First-principles data

| compound | symmetry | system | theory | remark | result |
|---|---|---|---|---|---|
| monoclinic SrBaGeS4 | P21/m | uniaxial [100] strain of -2.4% | PBEsol | doubtful | mean electron mass 0.76 m_e |
| rhombohedral ordered Sc0.5In0.5N | R-3m | - | PBEsol | - | hole mass (harmonic mean over directions) 0.401 m_e; shear modulus (Hill average) 110.3 GPa; Young's modulus (Hill average) 278.6 GPa; elastic constant C11 384.6 GPa; elastic constant C12 114.0 GPa |
| trigonal ordered Si0.25Ge0.75 | P3m1 | (0001) in-plane biaxial strain of -1.5% | LDA | - | calculated band gap 0.00 eV |
| C2N2O | Cmce | - | HSE06+D3 | doubtful: two programs disagree under rVV10 | lattice constant c 12.68 Å |
| Li2HAsS4 | P1 | - | MACE-MPA-0 (machine-learned potential) | - | shear modulus (Hill average) 9.47 GPa; Young's modulus (Hill average) 24.04 GPa; Poisson's ratio (Hill average) 0.270; longitudinal speed of sound in a polycrystal 3.711 km/s; transverse speed of sound in a polycrystal 2.084 km/s; elastic Debye temperature 251.2 K |
| tetragonal AuLa2LiO2Te2 | P-4m2 | - | PBEsol | - | hole mass (harmonic mean over directions) 0.364 m_e; shear modulus (Hill average) 32.34 GPa; Young's modulus (Hill average) 83.69 GPa; elastic constant C11 131.2 GPa; elastic constant C12 49.20 GPa |
| trigonal Pb4CGe3 | P3m1 | - | r2SCAN | - | volume 27.6 Å³/atom |
| C7H9NO2S | P1 | - | rVV10 | doubtful: the cell isn't fully relaxed | mean electron mass 1.87 m_e |